tetragonal Zn$_{2}$Fe (space group I4/mmm, #139), pair: Fe Zn; PET-OMATPES, in a cluster expansion on structures that the potential relaxed and DFT didn't; disordering temperature T$_{dis}$ (MLIP-CE): 820 K; temperature of complete disorder from a cluster expansion fitted to a machine-learned potential: 840 K; anti-site defect concentration at T = 1000 K (MLIP-trained CE): 66.7 %; ordering energy from an MLIP-based cluster expansion: 45 meV atom⁻¹
orthorhombic Mo$_{6}$Ta$_{5}$Hf (space group Immm, #71), pair: Mo Ta; PET-MAD, in a cluster expansion on structures that the potential relaxed and DFT didn't; disordering temperature T$_{dis}$ (MLIP-CE): 1760 K; temperature of complete disorder from a cluster expansion fitted to a machine-learned potential: 3310 K; anti-site defect concentration at T = 1000 K (MLIP-trained CE): 1.7 %; ordering energy from an MLIP-based cluster expansion: 91 meV atom⁻¹